Compound; Case; Functional; Remark; Result
gaseous butylphosphonic acid (BuPO3H2); P atom (bonded to 3 O and C), isolated molecule; HSE06 ΔSCF on r²SCAN+rVV10 geometries; -; "core-level P 2p3/2 binding energy (from the vacuum level, calibrated to one measured line) 139.37 eV; core-level P 2p3/2 binding-energy shift (relative to P bonded to 3 H in gaseous PH3) 2.33 eV"
amorphous Al2O3 with 7.2 OH per nm²; P atom (bonded to 3 H, and to Al of the surface) of intact adsorbed PH3, coverage 0.90 per nm²; r²SCAN ΔSCF on r²SCAN+rVV10 geometries; "its lab check passed, but had no case like this; one small patch, and a learned potential made the glass; the surface is metastable, as it has a lower form"; core-level P 2p3/2 binding energy (from the vacuum level of the adsorbate-free surface, calibrated to one measured line) 137.13 eV
OH-terminated α-cristobalite SiO2(101) bearing 4.9 single Si–OH groups per square nanometer; P atom (bonded to 5 F, and to O of the surface) of intact adsorbed PF5, coverage 0.61 per nm²; r²SCAN ΔSCF on r²SCAN+rVV10 geometries; "its lab check passed, but had no case like this; at best metastable, as a reacted form is lower"; core-level P 2p3/2 binding energy (from the vacuum level of the adsorbate-free surface, calibrated to one measured line) 142.61 eV
bare Ir(111) surface; "P atom (in PH2; bonded to 2 H, and to 2 Ir of the surface) of reacted PH3 (split into PH2 (on Ir) and H (on Ir)), coverage 0.98 per nm²"; r²SCAN ΔSCF on r²SCAN+rVV10 geometries; "its lab check passed, but had no case like this; other products may be lower"; core-level P 2p3/2 binding energy (from the Fermi level, calibrated to one measured line) 129.94 eV
gaseous phosphoryl chloride (POCl3); P atom (bonded to O and 3 Cl), isolated molecule; HSE06 ΔSCF on r²SCAN+rVV10 geometries; -; "core-level P 2p3/2 binding energy (from the vacuum level, calibrated to one measured line) 141.15 eV; core-level P 2p3/2 binding-energy shift (relative to P bonded to 3 H in gaseous PH3) 4.11 eV"